DFT results

At the SevenNet-0 (machine-learned potential) level, Ru$_3$Hf$_3$GeSi$_2$ in P$\bar{6}$2m shows a lowest optical phonon at the zone centre (negative if imaginary) of 56.24 cm⁻¹.